DFT results

Compound & Case & Theory & Remark & Shortest edge of the pseudocubic cell [Å] & Middle edge of the pseudocubic cell [Å] & Longest edge of the pseudocubic cell [Å] \\
\hline
polar Pca2₁ HfO2 containing Gd on 6.25% of cation sites together with compensating O-site vacancies on 1.56% of O sites & film constrained in plane to the (111) net of the polar phase, biaxially strained by -1%, own lowest-energy orientation, alloy modeled by one Hf30Gd2O63 SQS & r2SCAN+rVV10 & not checked against measurements & 5.020 & 5.068 & 5.223 \\
antipolar o-Hf0.5Zr0.5O2 (Pbca) with 12.5% Gd cation substitution compensated by 3.12% vacancies on the O sublattice & film constrained in plane to the (111) net of the polar phase, biaxially strained by 0%, own lowest-energy orientation, alloy modeled by one Hf14Zr14Gd4O62 SQS & r2SCAN+rVV10 & not checked against measurements & 5.074 & 5.142 & 5.248 \\
Sc,H-codoped t-Hf0.5Zr0.5O2 (P42/nmc) with 3.12% Sc on the cation sublattice and 1.56% H on the anion sublattice & 0 GPa, Zr16Hf15ScO63H quasirandom supercell, single configuration & r2SCAN+rVV10 & not checked against measurements & 5.062 & 5.062 & 5.182 \\
tetragonal (P42/nmc) HfO2 with Sc on 6.25% of the cation sites and P on 6.25% of the cation sites & stress-free, one quasi-random Hf28Sc2P2O64 cell & DFT-HSE06 & not checked against measurements; the tetragonal cell is distorted, and is tetragonal only on average & 5.058 & 5.083 & 5.178 \\
antipolar orthorhombic (Pbca) HfO2 with Al on 12.5% of the cation sites and compensating vacancies on 3.12% of the O sites & clamped to the polar phase's (111) plane at -2% biaxial strain, in its own lowest orientation, one quasi-random Hf28Al4O62 cell & DFT-PBEsol & not checked against measurements & 4.935 & 4.986 & 5.166 \\
Y,H-codoped t-HfO2 (P42/nmc) with 6.25% Y on the cation sublattice and 3.12% H on the anion sublattice & 0 GPa, Hf30Y2O62H2 quasirandom supercell, single configuration & r2SCAN+rVV10 & not checked against measurements & 5.059 & 5.069 & 5.171 \\
orthorhombic antipolar polymorph of ZrO2 with Pbca symmetry & on a (101) polar-phase template at +2% epitaxial strain, each phase in its own minimum-energy orientation & DFT (LDA) & not checked against measurements & 5.014 & 5.117 & 5.237 \\
antipolar Pbca phase of Hf0.5Zr0.5O2 with Ga and P substituted on 9.38% and 9.38% of the cation sites, respectively & 0 GPa, Hf13Zr13Ga3P3O64 quasirandom supercell, single configuration & DFT (LDA) & not checked against measurements & 4.928 & 5.059 & 5.156 \\
P21/c Hf0.75Zr0.25O2 with 6.25% of the cations replaced by Mg, charge-balanced by O vacancies at 3.12% site concentration & 0 GPa, Hf23Zr7Mg2O62 quasirandom supercell, single configuration & r2SCAN+rVV10 & not checked against measurements & 5.114 & 5.152 & 5.283 \\
antipolar orthorhombic (Pbca) HfO2 with Sn on 6.25% of the cation sites & clamped to the polar phase's (001) plane at -2% biaxial strain, in its own lowest orientation, one quasi-random Hf30Sn2O64 cell & DFT-r2SCAN & not checked against measurements & 4.927 & 5.150 & 5.231 \\
centrosymmetric orthorhombic (Pbcn) HfO2 with Mg dopants on 3.12% and Ta dopants on 6.25% of the metal sites & 0 GPa, Hf29Ta2MgO64 quasirandom supercell, single configuration & DFT (LDA) & not checked against measurements & 4.865 & 5.137 & 5.638 \\
polar orthorhombic (Pca21) Hf0.5Zr0.5O2 with Y on 12.5% of the cation sites and compensating vacancies on 3.12% of the O sites & clamped to the polar phase's (001) plane at -2% biaxial strain, in its own lowest orientation, one quasi-random Hf14Zr14Y4O62 cell & DFT (LDA) & not checked against measurements & 4.935 & 5.091 & 5.238 \\
antipolar o-HfO2 (Pbca) with 6.25% In cation substitution compensated by 1.56% vacancies on the O sublattice & film constrained in plane to the (001) net of the polar phase, biaxially strained by 0%, own lowest-energy orientation, alloy modeled by one Hf30In2O63 SQS & DFT (LDA) & not checked against measurements & 4.987 & 4.997 & 5.184 \\
ZrO2 in the polar orthorhombic phase (space group Pca2_1, No. 29) with uncompensated V_O on 3.12% of O sites & epitaxially constrained to the polar phase's -2% biaxially strained (111) plane, in its own most stable orientation, Zr32O62 cell & r2SCAN+rVV10 & not checked against measurements & 5.025 & 5.027 & 5.218 \\
antipolar Pbca phase of HfO2 with Si and Ce substituted on 6.25% and 6.25% of the cation sites, respectively & 0 GPa, Hf28Si2Ce2O64 quasirandom supercell, single configuration & DFT (LDA) & not checked against measurements & 4.967 & 5.024 & 5.171 \\
antipolar Pbca HfO2 co-doped with 6.25% La on the cation sublattice and 3.12% H on the anion sublattice & 0 GPa, Hf30La2O62H2 quasirandom supercell, single configuration & DFT (LDA) & not checked against measurements & 4.981 & 5.037 & 5.197 \\
antipolar orthorhombic (Pbca) Hf0.5Zr0.5O2 with Sr on 3.12% of the cation sites and compensating vacancies on 1.56% of the O sites & clamped to the polar phase's (001) plane at -3% biaxial strain, in its own lowest orientation, one quasi-random Zr16Hf15SrO63 cell & DFT (LDA) & not checked against measurements & 4.853 & 5.051 & 5.255 \\
antipolar Pbca ZrO2 co-doped with 6.25% Ta on the cation sublattice and 3.12% N on the anion sublattice & 0 GPa, Zr30Ta2O62N2 quasirandom supercell, single configuration & DFT-r2SCAN & not checked against measurements & 5.037 & 5.094 & 5.259 \\
antipolar Pbca phase of ZrO2 with Ca and Mo substituted on 6.25% and 6.25% of the cation sites, respectively & 0 GPa, Zr28Ca2Mo2O64 quasirandom supercell, single configuration & r2SCAN+rVV10 & not checked against measurements & 5.037 & 5.093 & 5.256 \\
non-polar orthorhombic (Pbcn) Hf0.5Zr0.5O2 with Al on 6.25% of the cation sites and Ta on 6.25% of the cation sites & clamped to the polar phase's (001) plane at -2% biaxial strain, in its own lowest orientation, one quasi-random Hf14Zr14Al2Ta2O64 cell & DFT-PBEsol & not checked against measurements & 4.896 & 5.138 & 5.659 \\
polar orthorhombic (Pca21) Hf0.5Zr0.5O2 with Ga on 12.5% of the cation sites and compensating vacancies on 3.12% of the O sites & clamped to the polar phase's (001) plane at -2% biaxial strain, in its own lowest orientation, one quasi-random Hf14Zr14Ga4O62 cell & DFT-r2SCAN & not checked against measurements & 4.926 & 5.166 & 5.291 \\
strontium and niobium co-doped tetragonal-phase HfO2 (P42/nmc), at 3.12% and 6.25% of cation sites, respectively & 0 GPa, Hf29Nb2SrO64 quasirandom supercell, single configuration & r2SCAN+rVV10 & not checked against measurements; the tetragonal cell is distorted, and is tetragonal only on average & 5.081 & 5.087 & 5.149 \\
tetragonal (P42/nmc) HfO2 with Tm on 6.25% of the cation sites and compensating vacancies on 1.56% of the O sites & stress-free, one quasi-random Hf30Tm2O63 cell & DFT-PBEsol & not checked against measurements & 5.059 & 5.067 & 5.142 \\
P42/nmc tetragonal Hf0.75Zr0.25O2, Ca on 6.25% of cation sites, compensating O vacancies on 3.12% of O sites & 0 GPa, Hf23Zr7Ca2O62 quasirandom supercell, single configuration & DFT-r2SCAN & not checked against measurements; the tetragonal cell is distorted, and is tetragonal only on average & 5.108 & 5.108 & 5.155 \\
ZrO2 in the polar orthorhombic phase (space group Pca2_1, No. 29) with uncompensated V_O on 1.56% of O sites & epitaxially constrained to the polar phase's -2% biaxially strained (111) plane, in its own most stable orientation, Zr32O63 cell & DFT-PBEsol & not checked against measurements & 5.019 & 5.027 & 5.206 \\
Ti:Hf0.5Zr0.5O2 in the antipolar Pbca phase, 12.5 cation% Ti & film constrained in plane to the (111) net of the polar phase, biaxially strained by +2%, own lowest-energy orientation, alloy modeled by one Hf14Zr14Ti4O64 SQS & r2SCAN+rVV10 & not checked against measurements & 5.018 & 5.074 & 5.260 \\
antipolar orthorhombic (Pbca) HfO2 with La on 6.25% of the cation sites and Nb on 6.25% of the cation sites & clamped to the polar phase's (001) plane at -2% biaxial strain, in its own lowest orientation, one quasi-random Hf28La2Nb2O64 cell & r2SCAN+rVV10 & not checked against measurements & 4.957 & 5.152 & 5.247 \\
antipolar o-HfO2 (Pbca) with 6.25% La cation substitution compensated by 1.56% vacancies on the O sublattice & film constrained in plane to the (001) net of the polar phase, biaxially strained by +2%, own lowest-energy orientation, alloy modeled by one Hf30La2O63 SQS & r2SCAN+rVV10 & not checked against measurements & 4.949 & 5.144 & 5.369 \\